With r2SCAN+rVV10, we obtain for the reaction O-SiMe(NMe2)2* + NH3 → O-SiMe(NH2)(NMe2)* + HNMe2 (co-reactant's ligand exchange; following O-H* + SiMe(NMe2)3 → O-SiMe(NMe2)2* + HNMe2; the grafted Si is bonded to one O of the surface) on (101) surface of α-cristobalite SiO2 with 4.9 Q³ silanols per nm² (simulation box cross-sectional area: 1.63 nm2) (remark: this method missed its lab check on barriers; a higher saddle may lie on the way; a lower path may exist) a forward barrier from the adsorbed state of 1.58 eV, an ETS relative to the separated reactants of 0.91 eV and a reverse activation energy relative to the adsorbed products of 1.33 eV.